Simulation summary

Na3ScAs2 [No. 65], at 4 gigapascals / DFT (PBE) / calculated band gap Eg: 0.00 eV
GeSi5N8 [No. 82], under uniaxial strain of +1.5% in the [110] direction, other dimensions fixed / HSE06@PBE / calculated band gap Eg: 5.11 eV
silicon dioxide (SiO2) [No. 180] / B3LYP / calculated band gap Eg: 7.58 eV [expt.: SiO2 (quartz, P3121): band gap 9.0 eV (approximate)]
SnSiO4 [No. 65] / DFT-LDA / calculated band gap Eg: 2.41 eV
pyrochlore lanthanum dititanate, biaxial ε∥ = +3%, (110) plane / MS2 / calculated band gap Eg: 3.09 eV [expt.: unstrained La2Ti2O7 (monoclinic perovskite, P21): band gap 3.8 eV]
BaTiO3 [Pm-3m], on the lattice of PbTiO3 / hybrid DFT (HSE06) / calculated band gap Eg: 3.25 eV [expt.: unstrained BaTiO3 (Pm-3m): band gap 3.41 eV (thermal gap from high-temperature equilibrium conductivity (above 600 C), conductivity minimum vs PO2)]
HfTaSi4 [F222], +1.2% shear strain between [100] and [010] / DFT (PBE) / calculated band gap Eg: 0.00 eV
InHF2 [P4/mmm] / DFT (PBEsol) / calculated band gap Eg: 0.75 eV
germanium(II) oxide (GeO), free-standing 2D crystal / DFT (PBE) / calculated band gap Eg: 2.77 eV
ScAlN2 [P4/mmm], -1% biaxial strain in the (110) plane / r2SCANh / calculated band gap Eg: 1.80 eV
GeSi2O6 [No. 21], +1.6% biaxial strain in (010), no Poisson relaxation / HSE06@PBE / calculated band gap Eg: 6.14 eV
Al2TaSbO8 [Cm] / DFT (PBE) / calculated band gap Eg: 2.92 eV
In2ClI [Amm2], -0.75% uniaxial strain along [010] / HSE06@PBE / calculated band gap Eg: 1.42 eV
InAl3O6 [R3] / DFT-LDA / calculated band gap Eg: 3.62 eV
LiMoP2O8 [No. 14] / DFT (r2SCAN) / calculated band gap Eg: 0.58 eV
Pb4Se3S [No. 221] / GW (G0W0 from PBEsol) / calculated band gap Eg: 0.58 eV
Cs3CoBr5 [No. 140] / hybrid DFT (HSE06) / calculated band gap Eg: 4.13 eV
ZrO2 [Pbca] / HSEsol / calculated band gap Eg: 5.41 eV [expt.: ZrO2 (phase not stated): band gap 5.8 eV (indirect)]
LaSc [No. 123], biaxial ε∥ = -1%, (001) plane / DFT (PBEsol) / calculated band gap Eg: 0.00 eV
lead sesquioxide (Pb2O3) [No. 14], uniaxial strain ∥ [100]: +2.4% / HSEsol / calculated band gap Eg: 1.91 eV
Al8As7Sb [Pm], +1.2% uniaxial strain along [010] / HSEsol / calculated band gap Eg: 1.89 eV
TiVO4 [No. 31] / PBE+U / calculated band gap Eg: 1.19 eV
HfTiC2 [No. 123] / revTPSS / calculated band gap Eg: 0.00 eV
GaAl4 [No. 139] / DFT (PBE) / calculated band gap Eg: 0.00 eV